{"compound": "(001)-oriented FeMnSc surface", "space_group": "Imma", "system": "top layer 2 Fe, then Sc", "method": "r2SCAN meta-GGA", "E_vac − EF [eV]": 3.8}